{"formula": "3R-NbSe2", "sg": "R3m", "case": "+1% biaxial strain in the (0001) plane, other dimensions held", "xc": "GFN1-xTB (tight binding)", "remark": "doubtful: it relaxed to a cell whose proportions differ from the given one's by over 8%", "DOS near EF (about ±0.2 eV) [states/eV per atom]": 1.538, "avg. Fermi velocity vF [10⁵ m/s]": 1.141, "energy relative to the unstrained structure [meV atom⁻¹]": 1.688, "⟨σ∥⟩ (tension positive) [GPa]": 1.202}
{"formula": "iron copper sulfide (FeCu₄S₄)", "sg": "I4̄2m", "case": "external pressure of 4.5 GPa", "xc": "r2SCAN+rVV10", "DOS near EF (about ±0.2 eV) [states/eV per atom]": 0.290, "spin polarization ratio near the Fermi energy [%]": 96.38, "largest atomic spin magnetic moment [μB]": 3.194}